{"formula": "bare Ta(110)", "case": "ordered monolayer of the sulfonic acid C18H38O3S (R-SO3H → RSO3* + ½ H2, R = octadecyl), 5.21 molecules per nm², 2 per cell", "xc": "BEEF-vdW on rev-vdW-DF2 geometries", "remark": "not checked against measurements", "SAM formation energy per molecule vs the unfunctionalized surface and gas-phase precursor (negative if exothermic) [eV]": -3.14, "φ (uncoated substrate) [eV]": 5.01}
{"formula": "α-quartz SiO2(0001) with 9.7 F per nm²", "case": "etch step (*O)SiF3 + *Si-F → *O-*Si + SiF4(g) (SiF4 leaving, with a neighbour's F; once the site has reacted with 1 HF), 1.44 nm² cell", "xc": "r²SCAN+rVV10", "remark": "not checked against measurements", "E(adsorbed products) − E(reactants), before desorption [eV]": 2.37}
{"formula": "layered perovskite Sr4Ti3O10 (Ruddlesden-Popper type) with Zr occupying 2 of the Ti sites in every 2 formula units", "case": "lowest arrangement found, stress-free, space group P21/c", "xc": "DD-PBE0 on r²SCAN+rVV10 geometries", "remark": "not checked against measurements; the Ruddlesden-Popper cell can't hold tilts that may lower it", "calculated band-gap energy [eV]": 3.76}
{"formula": "rhombohedral BaTiO3", "sg": "R3m", "case": "Mn on Ti's site", "xc": "HSE06", "nearest-neighbour distance d_NN of Mn (neighbour: O), charge -3 [Å]": 2.14, "Mn off-site displacement, q = -3 [Å]": 0.15}
{"formula": "ruthenium monosilicide", "sg": "Pm-3m, No. 221", "case": "in tension along [211], other stresses relaxed", "xc": "r²SCAN", "small-strain Young's modulus [GPa]": 241}
{"formula": "cleavage by aqueous HCl of the Sn–N bond in a SnF3-NHSn(OH)3 cluster modeling the oxidized surface of tin nitride", "case": "3 further explicit waters, etchant at 1 mol/L, its parts already together, a path on which the metal first binds the new group", "xc": "ωB97M-V/SMD//B3LYP-D4", "remark": "this method missed its lab check; includes the metal's uptake of water; the metal may hold too few waters; forms with a further bridge, which can be much lower, were left out", "reactant complex (RC) electronic energy relative to infinitely separated reactants [kJ/mol]": -249.5, "electronic energy of the first transition state (Sn-Cl bond formation) relative to the separated reactants [kJ/mol]": -216.9, "ΔE_elec (separated reactants → INT, bond intact, new metal-bound group other than H2O) [kJ/mol]": -295.5, "relative electronic energy of the product complex (separated reactants set to zero) [kJ/mol]": -296.0}
{"formula": "4H-silicon carbide", "case": "Mg_Si–Cl_C, in its lowest form at each charge", "xc": "HSE06", "remark": "its two charges lie on unlike sites or axes; not checked against measurements", "Fermi level above E_V at which the stable charge state changes between +1 and 0, for a hydrostatic volume change of -1.5% [eV]": 2.432, "Fermi level above E_V at which the stable charge state changes between +1 and 0, for a hydrostatic volume change of +1.5% [eV]": 2.372, "(+1/0) charge transition level above the VBM at -2% biaxial strain in the (001) plane [eV]": 2.401, "(+1/0) charge transition level above the VBM at +2% biaxial strain in the (001) plane [eV]": 2.202, "thermodynamic transition level (+1/0) relative to the valence band maximum, uniaxial stress along [100] giving -1% strain, energetically preferred orientation [eV]": 2.345, "thermodynamic transition level (+1/0) relative to the valence band maximum, uniaxial stress along [100] giving +1% strain, energetically preferred orientation [eV]": 2.340}
{"formula": "the third intermediate in the aqueous cleavage of the Si-O bond of Si(OSiH3)2(OH)-OH (a cluster model of SiO2) by HF", "case": "3 further explicit waters, etchant at 1 mol/L, associative path; at this point: adduct", "xc": "ωB97M-V/SMD//B3LYP-D4", "Si–O(leaving group) Wiberg bond index": 0.42, "IAO partial charge of the central Si [e]": 1.92, "leaving O atom charge (IAO) [e]": -0.72, "new-bond Si–F Wiberg index": 0.49}
{"formula": "CuCl (bulk)", "sg": "F-43m", "case": "etch reaction CuCl(s) + SMe2(g) → CuCl(SMe2)(g)", "xc": "rev-vdW-DF2//r²SCAN+rVV10", "remark": "only r2SCAN+rVV10 has a lab check's verdict", "ΔE_overall per atom removed [eV]": 0.30}
{"formula": "splitting of chemisorbed CH2C into adsorbed CHC and a hydrogen adatom on Al-terminated Ni2Al3(10-11)", "xc": "rev-vdW-DF2", "transition-state C–H bond length for the bond being broken [Å]": 1.80, "modulus of the imaginary harmonic frequency of the transition structure on a rigid slab [cm-1]": 700, "net Bader charge on the adsorbate in the activated complex [e]": -2.88, "zero-point energy correction to the forward activation energy [eV]": -0.15}
{"formula": "trigonal lithium niobate", "case": "vanadium substituting for Nb", "xc": "r²SCAN with HSE06 band edges", "remark": "a charge may not be stable; such peaks were too low in GaN; this method missed its lab check on levels", "photoluminescence peak energy for radiative recombination of a valence-band hole with the defect in charge state -1 [eV]": 2.45}
{"formula": "gaseous WBr4Cl", "xc": "ωB97X-D3(BJ)", "μ [D]": 0.70}
{"formula": "gas-phase dissociative ionization e⁻ + MgCpPh → MgCp + Ph⁺ + 2 e⁻", "xc": "B2GP-PLYP-D3(BJ)//ωB97X-D3(BJ)", "remark": "not checked against measurements", "reaction threshold energy from thermochemistry at 0 K [eV]": 11.37}
{"formula": "amorphous In-Zn-O with In:Zn = 1:5", "case": "defect-free", "xc": "r²SCAN with semicore states", "remark": "such values missed their lab check, which had only other elements; a learned potential made the glass", "site- and sample-averaged magnitude of the quadrupolar coupling C_Q for ¹¹⁵In (6 quenched samples) [MHz]": 200, "minimum over 6 quenched structures of the average absolute quadrupolar coupling C_Q for ¹¹⁵In [MHz]": 158, "upper end of the range of mean ¹¹⁵In C_Q magnitudes across 6 quenched samples [MHz]": 231, "1σ spread in mean magnitude of C_Q for ¹¹⁵In between 6 independently quenched samples [MHz]": 25}
{"formula": "SiH3 on the Si-terminated IrSi(011) surface (axes b < a < c) with a precoverage of 5.1 F per nm²", "case": "1.57 nm² cell", "xc": "rev-vdW-DF2", "net charge of the adsorbed species by Bader analysis [e]": 0.71, "change in work function due to adsorption [eV]": -0.22, "upper end of the adsorbate's harmonic vibrational spectrum [cm-1]": 2194}
{"formula": "Ir(111), with a quarter layer of O in fcc hollows (2×2)", "case": "Ti atom (bonded to 4 O, and to O of the surface) of intact adsorbed Ti(OMe)4, coverage 0.98 per nm²", "xc": "PBEsol ΔSCF on r²SCAN+rVV10 geometries", "remark": "not checked against measurements; a bond of the surface opens; less sure for a transition metal in a compound", "core-level Ti 2p3/2 binding-energy shift (relative to Ti bonded to 4 O in gaseous Ti(OMe)4, after adding the adsorbate-free surface's work function) [eV]": -0.94}
{"formula": "diffusion of the pair of substitutional P and a vacancy on Al sites along the Σ5 (310)[001] symmetric tilt grain boundary in θ-CuAl2", "xc": "RPBE", "remark": "not checked against measurements", "migration energy along [001] [eV]": 1.38, "migration energy along [1-30] [eV]": 1.96, "lowest-direction migration energy relative to bulk [eV]": 0.57, "migration barrier in the easiest direction minus the bulk's, plus the segregation energy [eV]": -0.69}
{"formula": "second transition state in the aqueous cleavage of the Al-N bond of Al(OH)2(H2O)-NHAl(OH)2(H2O) (a cluster model of AlN) by H2O2 (keeping its O-O bond)", "case": "3 further explicit waters, etchant at 1 mol/L, a path on which the metal first binds the new group; at this point: Al-N breaks and H transfer", "xc": "ωB97M-V/SMD//B3LYP-D4", "Al–N(leaving group) Wiberg bond index": 0.10, "IAO partial charge of the central Al [e]": 1.51, "leaving N atom charge (IAO) [e]": -1.08}
{"formula": "gaseous Se(NH2)(NHtBu)", "case": "name: amido(tert-butylamido)selenium", "xc": "ωB97X-D3(BJ)", "net atomic charge of selenium in the Hirshfeld scheme [e]": 0.12, "q_Hirshfeld(NH2 ligand) [e]": -0.06, "Hirshfeld partial charge on the NHC(CH3)3 group [e]": -0.07}
{"formula": "a-In–Ga–Zn–O with cation ratio In:Ga:Zn = 5:1:6", "case": "Zn atom (bonded to 4 O; 3.79 Å from the defect) at an O vacancy holding one H (charge -1; as H on metal; the missing O was bonded to 1 In, 1 Ga and 2 Zn; nearest metals Ga at 1.5 Å, Zn at 1.9 Å, In at 2.0 Å, Zn at 2.7 Å and Zn at 2.8 Å)", "xc": "HSE06 on r²SCAN geometries", "remark": "such values missed their lab check; a learned potential made the glass; it may ionize in a larger cell; metals trap two of the electrons, and in HSE06 such forms are almost never as stable as charge +1", "⁶⁷Zn NQCC (C_Q) [MHz]": 20.1}
{"formula": "reaction HCl* → Cl* + H* on Si-terminated MnP-type RhSi(011) (axes b < a < c) precovered with 8.8 Cl per nm²", "case": "1.58 nm² cell", "xc": "rev-vdW-DF2", "remark": "this method missed its lab check on clean surfaces' barriers; the saddle has no imaginary mode on a rigid slab", "activation energy from the adsorbed reactant [eV]": 0.45, "transition-state energy relative to the separately adsorbed products [eV]": 1.05}
{"formula": "HCO adsorbed on the Mo(321) surface at an ethylbenzene precoverage of 1.2 nm⁻²", "case": "1.67 nm² cell, PhEt: ethylbenzene", "xc": "optB88-vdW//rev-vdW-DF2", "remark": "the same calculation in rev-vdW-DF2 missed its lab check on clean surfaces", "formation energy referenced to gas-phase CH4, H2O and H2 [eV]": 0.15}
{"formula": "slab model of the monoclinic HfO2 (001) surface (P21/c, free-standing, 6 cation layers)", "case": "2×1 cell, bare, doped with 1 Mg for Hf and 1 O vacancy per 53 Å² cell, dopants in the middle layers", "xc": "r²SCAN on r²SCAN+rVV10 geometries", "remark": "not checked against measurements", "E_sol(Mg), rock-salt MgO consumed, monoclinic HfO2 released [eV per Mg]": 2.048, "doping-induced change in vacuum-level offset (absolute value) [eV]": 0.63}
{"formula": "α-Al2O3", "sg": "R-3c", "case": "Mg on Al's site next to Mg on Al's site, charge +1, spin 3/2, about C1 symmetry, nucleus: Mg with 6 O at 1.90 to 2.28 Å, part of the defect, 2.01 Å from the atom with the most spin", "xc": "PBEsol on HSE06 geometries", "remark": "the ground state is unsure; the isotropic part lacks core polarization", "isotropic HFCC of magnesium-25 [MHz]": 1.10, "²⁵Mg axial hyperfine parameter b (A∥ = a + 2b) [MHz]": 0.10}